Computed values

PBEsol on r2SCAN+rVV10 geometries gives a free-standing (100) film of 6 cation layers cut from polar orthorhombic (Pca21) Hf0.5Zr0.5O2 (polar axis c, Hf and Zr in alternate planes, 1×2 cell, bare, doped with 1 Zn for Hf and 1 O vacancy per 51 Å² cell, dopants in the middle layers) (remark: not checked against measurements; the doped film is only metastable; includes a rearrangement of a face) a solution energy (taking up wurtzite ZnO and giving off monoclinic HfO2) of 1.409 eV per Zn.